Calculated properties

FeB-type TiSi (space group Pnma)
functional: PBEsol
electronic density of states near the Fermi level (within about 0.2 eV): 0.313 states/eV per atom

hexagonal HfVN₂ (space group P-6m2, No. 187)
functional: optB88-vdW
electronic density of states near the Fermi level (within about 0.2 eV): 0.459 states/eV per atom
avg. Fermi velocity v_F: 3.143 10⁵ m/s

tetragonal PtPd₂NiSi₂ (space group P-4m2, No. 115), +0.75% (100) biaxial strain
functional: PBEsol
electronic density of states near the Fermi level (within about 0.2 eV): 0.530 states/eV per atom
E_strain: 1.241 meV per atom
average in-plane normal stress (+ tensile, − compressive): 1.660 GPa

rhombohedral GeSi₃C (space group R3m, No. 160), +1.2% (0001) biaxial strain
functional: GFN1-xTB (tight binding)
electronic density of states near the Fermi level (within about 0.2 eV): 0.077 states/eV per atom
E_strain: 2.764 meV per atom
average in-plane normal stress (+ tensile, − compressive): 1.996 GPa

trigonal SnGe₆Pb (space group P3m1, No. 156), +2.25% (0001) biaxial strain
functional: vdW-DF-cx
electronic density of states near the Fermi level (within about 0.2 eV): 0.079 states/eV per atom

orthorhombic NbOsO₄ (space group Cmmm, No. 65)
functional: SCAN
electronic density of states near the Fermi level (within about 0.2 eV): 0.448 states/eV per atom

TaNb3P4 (space group Pmm2), -1.2% biaxial strain in the (010) plane
functional: r²SCAN
remark: doubtful: the k-mesh, or the interpolation on it, may be too coarse
electronic density of states near the Fermi level (within about 0.2 eV): 0.103 states/eV per atom

NbWSe₃S, sheet, strained +1.6% along both in-plane axes
functional: PBE
electronic density of states near the Fermi level (within about 0.2 eV): 0.542 states/eV per atom